{"formula": "CsKSe", "sg": "P4/nmm", "xc": "DFT (PBEsol)", "compression modulus [GPa]": 16}
{"formula": "ordered CdSe0.75Te0.25", "sg": "Amm2", "case": "substitutional S impurity at the Te site (STe), 1-in-4 replacement", "xc": "hybrid DFT (HSE06)", "substitution energy [eV]": -0.48}
{"formula": "LaMn6Sn4Ge2 (lanthanum manganese tin germanide)", "sg": "P6/mmm", "xc": "MACE-MPA-0 (machine-learned potential)", "atomic volume [A^3/atom]": 17.6}
{"formula": "Y3PdIn5 intermetallic", "sg": "P31m", "case": "neutral vacancy on the Y sublattice (VY), pure-element reservoirs, 27-atom supercell", "xc": "hybrid DFT (HSE06)", "remark": "doubtful: it includes the strain energy of another functional's geometry", "formation energy E_f [eV]": 3.23}
{"formula": "RuNi4Al5", "sg": "P4/mmm", "xc": "DFT (PBEsol)", "atomic volume [A^3/atom]": 12.1}
{"formula": "LiCd2ScTe4 (lithium cadmium scandium telluride)", "sg": "Fmm2", "xc": "PET-OMat-S (machine-learned potential)", "atomic volume [A^3/atom]": 35.2}
{"formula": "CuWO4 (copper tungsten oxide)", "sg": "P2_1/c", "case": "(001) surface, 5.3 Å thick film", "xc": "MACE-MPA-0 (machine-learned potential)", "remark": "not the ground state", "surface energy σ [J/m²]": 0.39}
{"formula": "Cs2YbBr4 (cesium ytterbium bromide)", "sg": "I4/mmm", "xc": "DFT (r2SCAN)", "harmonic mean of the directional hole effective masses [m₀]": 2.420, "VRH shear modulus G [GPa]": 8.08, "Young's modulus (Voigt–Reuss–Hill average) [GPa]": 21.03, "elastic stiffness constant C11 [GPa]": 41.92, "elastic stiffness constant C12 [GPa]": 5.74, "elastic stiffness constant C13 [GPa]": 7.63}
{"formula": "La3IrPd2Sn3 intermetallic", "sg": "P-62m", "case": "(10-10) surface, 13.1 Å thick film", "xc": "DFT (r2SCAN)", "calculated band gap [eV]": 0.00}
{"formula": "Y4Pd3Cu intermetallic", "sg": "Pmm2", "case": "neutral Pd self-interstitial (Pd_i), supercell of 32 atoms", "xc": "HSE12s", "D(E) averaged from about 0.4 eV below to about 0.4 eV above E_F [states/eV per atom]": 0.572}
{"formula": "Pd2Zn5 intermetallic", "case": "film, in (100) orientation,, around 13 angstroms thick, outermost zinc swapped out for magnesium", "xc": "DFT (PBEsol)", "mean distance to the closest neighbouring atom [angstrom]": 2.586, "thickness excluding van der Waals radii [angstrom]": 12.84, "nearest-neighbor distance between a substituted site and the rest of the film [angstrom]": 2.628}
{"formula": "PdSi7O16", "sg": "P1", "case": "intermediate pair configuration", "xc": "DFT (r2SCAN)", "remark": "doubtful: the cells may differ in a second way, such as a distortion that only some of them made, so their differences needn't come from the stated change", "energy of the pair relative to the two isolated defects [eV]": 0.069}
{"formula": "VW4CN4", "sg": "P3m1", "case": "substitutional As impurity at the N site (As_N) (site 4 of 4), 1-in-16 replacement", "xc": "DFT (r2SCAN)", "a-axis lattice constant [angstrom]": 2.880, "c [angstrom]": 14.32, "⟨d⟩ from the doped site to its 6 NNs [angstrom]": 2.406, "change in average atomic volume [%]": 3.671}
{"formula": "SrSiO3", "sg": "Pna2_1", "xc": "optB86b-vdW", "remark": "doubtful", "harmonic mean of the directional hole effective masses [m₀]": 5.610}
{"formula": "ScFe8Al3 intermetallic", "sg": "P3m1", "xc": "DFT (PBEsol)", "D(E) averaged from about 0.4 eV below to about 0.4 eV above E_F [states/eV per atom]": 1.081, "spin polarisation near the Fermi level [%]": -1.39, "highest spin moment of any atom [μ_B]": 1.218}
{"formula": "Zn3Mo2O9 (zinc molybdenum oxide)", "sg": "P2_1/m", "case": "substitutional Fe impurity at the Mo site (FeMo) (site 2 of 2), 1-in-4 replacement", "xc": "B1WC", "calculated largest spacing between adjacent energy levels near the Fermi level [eV]": 2.707, "calculated energy gap between occupied and unoccupied states [eV]": 2.707, "total spin moment m_s of the cell [μ_B]": 2, "highest spin moment of any atom [μ_B]": 1.344}
{"formula": "elpasolite Cs2NaYCl6", "case": "neutral H interstitial (H_i), pure-element reservoirs, 30-atom supercell", "xc": "hybrid DFT (HSE06)", "remark": "doubtful: it includes the strain energy of another functional's geometry", "formation energy E_f [eV]": 2.51}
{"formula": "In5GaP6", "sg": "C2", "xc": "r2SCAN+D3(BJ)", "electron effective mass m* [m₀]": 0.09}
{"formula": "Mn3Rh2Pt intermetallic", "sg": "P-3m1", "xc": "DFT (PBEsol)", "atomic volume [A^3/atom]": 13.8}
{"formula": "ZrPtSi (zirconium platinum silicide)", "sg": "P6_3mc", "case": "neutral vacancy on the Pt sublattice (VPt), supercell of 36 atoms", "xc": "r2SCAN+SOC", "D(E) averaged from about 0.4 eV below to about 0.4 eV above E_F [states/eV per atom]": 0.244}
{"formula": "Ga2Al2P3As(11-20)", "sg": "P3m1", "case": "7.8 Å thick film", "xc": "DFT (PBEsol)", "VBM depth below vacuum [eV]": 5.62}
{"formula": "Hf3N4", "sg": "C2/m", "case": "(001) surface, 16.2 Å film", "xc": "hybrid DFT (HSE06)", "mean distance to the closest neighbouring atom [angstrom]": 2.107, "slab thickness d between the centres of the outermost atoms [angstrom]": 14.46, "minimum nearest-neighbour distance [angstrom]": 2.017}
{"formula": "La5Rh2Ge (lanthanum rhodium germanide)", "sg": "Fmmm", "case": "substitutional Sn impurity at the Ge site (SnGe), 1-in-4 replacement", "xc": "hybrid DFT (HSE06)", "D(E) averaged from about 0.4 eV below to about 0.4 eV above E_F [states/eV per atom]": 0.748}
{"formula": "AlVO4 (aluminum vanadium oxide)", "sg": "Cmcm", "xc": "hybrid DFT (HSE06)", "calculated minimum direct band gap [eV]": 4.834}
{"formula": "Mn3N2", "sg": "R-3c", "case": "(0001) surface, 9.1 Å film", "xc": "DFT (r2SCAN)", "net magnetic moment μ [Bohr magnetons per atom]": 1.67}
{"formula": "Ca5Ir3S9O3", "sg": "P-62m", "xc": "DFT (PBEsol)", "net magnetic moment μ [Bohr magnetons per atom]": 0.02}
{"formula": "Sc5SnTe5 (scandium tin telluride)", "sg": "C2/m", "case": "(100) surface, 6.1 Å thick film", "xc": "DFT (PBEsol)", "vacuum work function [eV]": 3.97}
{"formula": "MgCd4Se2Te3(11-20)", "sg": "R3m", "case": "8.9 Å thick film", "xc": "BEEF-vdW", "calculated minimum direct band gap [eV]": 1.492}
{"formula": "NiTi intermetallic", "sg": "Pnma", "xc": "DFT (PBEsol)", "D(E) averaged from about 0.4 eV below to about 0.4 eV above E_F [states/eV per atom]": 0.980}
{"formula": "Bi6O3GeS5", "sg": "Cmme", "case": "intermediate pair configuration", "xc": "rVV10", "remark": "doubtful", "total spin moment m_s of the cell [μ_B]": 2, "highest spin moment of any atom [μ_B]": 0.325}
{"formula": "Ga5Al7", "sg": "C2/m", "case": "(100) surface, 19.7 Å film", "xc": "r2SCAN+D4+SOC", "remark": "doubtful: it includes the strain energy of another functional's geometry", "surface energy σ [J/m²]": 0.86}
{"formula": "Sn2Ge8S2TeSe7", "sg": "Pm", "xc": "DFT (r2SCAN)", "remark": "doubtful: the gap is so narrow that the bands may be crossed or inverted", "calculated band gap [eV]": 0.05}